Ga4AlP4Sb in Imm2 ((001) biaxial strain, ε∥ = -3%, ε⊥ = 0) was studied in GFN1-xTB (tight binding) (remark: without LO-TO splitting), where its highest phonon wavenumber at q = 0 (without LO–TO splitting) equals 472 cm⁻¹.